First-principles data

compound, symmetry, case, method, remark, result
Si-terminated TaSi2(10-12) with an adlayer of N(CH3)2, -, in-plane cell area 1.53 nm², r2SCAN+rVV10//rev-vdW-DF2, "not checked against measurements; the surface itself rearranges; a forced packing, past saturation; may be far too high, as forms that rebuild the surface were set aside", "average formation energy per adsorbate at a coverage of 7.9 nm⁻², relative to gas-phase CH4, NH3 and H2 2.74 eV"
an O vacancy with added 2 H near the interface of amorphous SiO2 on amorphous InGaZnO4, -, 3.3 Å into the amorphous InGaZnO4 from interface 1, HSE06, one site in one model; includes a wider rearrangement of the stack; a lower structure may be missing; not checked against measurements, "−ΔE for the capture of 2 free H atoms, with q = +2 before and after capture 4.86 eV"
gas-phase reaction SiI3CH2CHCH2 → SiI2CH2CHCH2 + I, -, -, a collision-limit estimate on ωB97M(2)//PBE0-D3(BJ) with Lindemann falloff, not checked against measurements, "common logarithm of an upper bound to k in s⁻¹ at 300 °C, N2 bath gas at 100 Pa -10.1"
non-crystalline In–Ga–Zn oxide with [In]:[Ga]:[Zn] = 1:2:1, -, "O atom (bonded to 1 In and 2 Ga at 1.89 to 2.10 Å), defect-free, melt-quenched sample 1", LAK on r2SCAN geometries, such values missed their lab check; a learned potential made the glass, ¹⁷O NMR quadrupolar coupling parameter C_Q 4.50 MHz
O(2×1)/Mo(110) with threefold-hollow adsorption at θ_O = 0.5, -, "surface Mo atom (bonded to O and 10 Mo, and to In of the adsorbate; 1.1 Å below the adsorbate-free surface's top heavy atom) beside reacted InMe3 (split into CH3In (on Mo) and 2 × CH3 (on Mo)), surface coverage 0.89 nm⁻²", r2SCAN+rVV10, other products may be lower, Mo–O bond length 2.06 Å; minimum bond distance r_min(Mo–Mo) 2.66 Å; largest bond length d(Mo–Mo) 3.23 Å; surface–adsorbate Mo–In bond length 2.84 Å
gas-phase dissociative ionization e⁻ + MoPhF5 → MoPhF4⁺ (rearranged) + F + 2 e⁻, -, -, ωB97M-V//ωB97X-D3(BJ), not checked against measurements; a ground state's spin is unsure, 0 K thermochemical limit for the reaction 11.46 eV
monoclinic HfO2, P21/c, "interstitial Ni, charge -1, spin 1/2, about C1 symmetry, nucleus: Hf with 7 O at 2.04 to 2.29 Å, 4.24 Å from the atom with the most spin", DD-PBE0 on HSE06 geometries, this charge is never the stable one, Voronoi spin population of the atom 0.022 electrons
NHN* dissociation into NH* and N* on the N-terminated ε-TaN(10-11) surface, -, -, rev-vdW-DF2, not checked against measurements, reaction energy with each species adsorbed separately -1.60 eV
the aqueous cleavage of the Si-C bond of SiF3-CH3 (a cluster model of a low-k organosilicate) by OH⁻, -, "3 further explicit waters, etchant at 1 mol/L, associative path", DLPNO-CCSD(T)/CBS//B3LYP-D4 plus ωB97M-V/SMD solvation, this method missed its lab check, "reactant-complex free energy at 25 °C, referenced to the free reactants 33.2 kJ mol⁻¹; G_rel of the Si–O bond-forming, H-transfer transition state TS1 (25 °C, zero at separated reactants) 39.7 kJ mol⁻¹; Gibbs free energy of the intermediate (adduct) relative to the separated reactants at 25 °C -43.1 kJ mol⁻¹; Gibbs energy of the second transition state relative to the separated reactants (Si-O forms, Si-C breaks and H transfer, 25 °C) 105.2 kJ/mol; ΔG(separated reactants → product complex) at 25 °C -149.7 kJ mol⁻¹"
gas-phase DI channel e⁻ + MoOCl → 2e⁻ + MoCl⁺ + O, -, -, PBE0-D3(BJ)//ωB97X-D3(BJ), not checked against measurements, 0 K thermochemical limit for the reaction 14.10 eV
regular silicon-silicon bond near the interface of Si4O5N2 on Si(001), -, "1.0 Å into the Si from interface 1, total charge 0, reaction: among the atoms of Si-Si + HCl, a step that breaks Si-Si and Cl-H and forms Si-H, Si-Cl and Si-H", HSE06, one path at one site in one model; a more direct path may be much lower; not checked against measurements, apparent reaction barrier measured from the isolated neutral site and gaseous HCl 1.24 eV
bare TiN(100) slab, -, "HCOOH adsorbed, A = 1.16 nm² per cell", r2SCAN+rVV10, -, "d(O_ads–Ti_surf), shortest 2.18 Å; d(H_ads–N_surf), shortest 1.50 Å; relative lengthening of the molecule's most elongated O-H bond upon adsorption 12 %; total Bader charge of the adsorbed molecule -0.13 e"
amorphous-phase TiO2, -, "reaction Ti-O + NH3 → Ti-NH2 + H-O of one molecule with one Ti-O bond, local geometry of one bond selected for a low transition state: length 1.92 Å, Ti–O–Ti angles involving it 105° and 114°, 5 O nearest neighbours at the attacked Ti, 3 Ti at the leaving O", r2SCAN on r2SCAN+rVV10 geometries, not checked against measurements; a learned potential made the glass; other bonds change too; the search is unsure in glasses with a metal, pre-reactive complex energy relative to the separated reactants (free molecule and empty glass) -0.25 eV
complex formation step C2H3N + [In(H2O)6]³⁺ ⇌ [In(C2H3N)(H2O)5]³⁺ + H2O in aqueous medium, -, "ligand, in any protonation state: acetonitrile", ωB97M-V/SMD//B3LYP-D4 with 12 explicit outer waters, this method missed its lab check; the method's mean absolute error on like measurements is 1.8 log units, log₁₀ K_bind (25 °C) -0.8; standard Gibbs free energy change for the reaction at 25 °C 4.6 kJ mol⁻¹
InGaZnO4 with an amorphous structure, -, "O atom (bonded to 1 Ga and 2 Zn; 2.91 Å from the defect) at interstitial H (charge +1; as a hydroxyl; nearest metals Ga at 2.5 Å, Ga at 2.6 Å, In at 2.6 Å, Ga at 2.9 Å and Zn at 3.1 Å)", r²SCAN, "not checked against measurements; a learned potential made the glass; without the cell's charged background, about 0.2 eV higher per unit of positive charge; with the core hole its sign may differ", "O 1s binding energy shift in the initial-state approximation, relative to the O mean in the pristine film -0.23 eV; ΔE_B(O 1s, initial state) with respect to the same site in the defect-free cell 0.11 eV"
gas-phase dissociation GaH(OiPr) → GaH + OiPr, -, -, B2GP-PLYP-D3(BJ)//ωB97X-D3(BJ), not checked against measurements, dissociation energy at 0 K 2.51 eV
CH3CH2CH2CH* dissociation to CH3CH2CH2C* + H* on the RhAl(110) surface exposing both Al and Rh, -, -, harmonic transition-state theory on RPBE//rev-vdW-DF2, -, "log10 of the forward rate constant in s⁻¹ at 200 °C 8.0; log10 of the forward rate constant in s⁻¹ at 300 °C 8.9; log10 of the forward rate constant in s⁻¹ at 400 °C 9.6; log10 of the reverse rate constant in s⁻¹ at 300 °C, per site at unit coverages 5.3"
one aluminum atom on an unsupported 1H-MoS2 monolayer with two neighbouring sulfur vacancies on the upper side, -, "deposited from above, final relaxed position", r2SCAN+rVV10, this method missed its lab check, Δz from the sheet mid-plane (positive upward) 2.04 Å
adsorbed Mo(CO)5 on the Mo–Si-terminated t-MoSi2(110) surface (t = tetragonal), -, -, rev-vdW-DF2, "this method missed its lab check; a pose with a barely broken bond is lower; some starts fell apart, so it may be short-lived", formation energy w.r.t. Mo(s) + CH4(g) + H2O(g) + H2(g) 7.03 eV
lutetium monosilicide, "Cmcm, orthorhombic", 0.2 at.% Lu-rich, r2SCAN + dilute-defect thermodynamics, this method missed its lab check on diffusion in compounds, "total effective barrier to diffusion via V_Lu in the a direction at 300 °C, formation and migration included 6.11 eV; Arrhenius activation energy of D_a for the Lu antisite-vacancy pair at 300 °C, including defect formation and migration 3.54 eV; effective activation energy for Lu interstitial-mediated diffusion along the a axis at 300 °C (formation + migration) 5.94 eV; effective activation energy for Si interstitial-mediated diffusion along the a axis at 300 °C (formation + migration) 6.59 eV"
the gas-phase dissociative ionization e⁻ + Hdmpd → dmpd + H⁺ + 2 e⁻, -, "parent molecule: 2,4-dimethyl-1,3-pentadiene, dmpd: 2,4-dimethylpentadienyl radical", CCSD(T)//ωB97X-D3(BJ), -, 0 K thermochemical limit for the reaction 17.19 eV
O–O-preserving pathway for Ta–N cleavage by H2O2(aq) in a TaO(OH)2-NHTaO(OH)2 cluster representing the oxidized surface of tantalum nitride, -, "3 additional explicit water molecules, 1 M etchant, pathway in which the metal first binds the incoming group", ωB97M-V/SMD//B3LYP-D4, "this method missed its lab check; rough, as its top isn't a saddle; the metal has fewer neighbors than in many solids, so may react far more easily than its film; the metal may hold too few waters; ωB97M-V's barriers on metals are below measured ones; forms with a further bridge, which can be much lower, were left out", gas-phase electronic component of the free-energy barrier at 25 °C 10.3 kJ mol⁻¹; continuum solvation correction ΔΔG_solv to the free-energy barrier at 25 °C 28.6 kJ mol⁻¹; ZPE contribution to ΔG‡ at 25 °C -7.9 kJ mol⁻¹; thermal enthalpy term ΔH‡_therm of the Gibbs energy of activation at 25 °C -0.7 kJ mol⁻¹; −TΔS contribution to ΔG‡ at 25 °C 1.0 kJ mol⁻¹
aqueous conversion of H3PO4 and InCl2(NH2)(H2O) into NH3 and P(O)(OH)2(OInCl2(H2O)), -, "pure water as a continuum only, non-dissociated solutes at 1 mol/L", r2SCAN-D4/SMD//B3LYP-D4, checked against only a few measurements, change in Gibbs energy on reaction at 25 °C 4.3 kJ mol⁻¹
clean Si(111)-2×2 with adatoms, -, "band of the symmetric C-H stretch of CH3 bonded to Si (one mode per cell) at the reacting site after the step SiH3CH3(g) → SiH2CH3* + H* (at an adatom and the nearest rest atom (bare Si and bare Si)), 1.5 nm² cell", PBEsol, not checked against measurements; the product may have lower forms, infrared band strength per cell for out-of-plane polarisation 2.6 km/mol